Formula  Case  Theory  Remark  A_iso(¹⁷⁷Hf) [MHz]  ¹⁷⁷Hf dipolar HFC A_dip (A∥ = A_iso + 2A_dip) [MHz]
ferroelectric orthorhombic HfO2  defect pair of C incorporated on the O sublattice and C incorporated on the O sublattice, charge -1, spin 1/2, on the O site with 4 Hf at a mean 2.18 Å and the O site with 4 Hf at a mean 2.18 Å, about C1 symmetry, nucleus: Hf with 6 O at 2.04 to 2.26 Å and 1 C at 2.45 Å, 3.55 Å from the atom with the most spin, mean of 2 alike  DD-PBE0 on HSE06 geometries  hardly checked against measurements for such a metal; the electron may be partly the host's own; the orbital term is left out, and may be large; the isotropic part lacks core polarization  85.0  5.85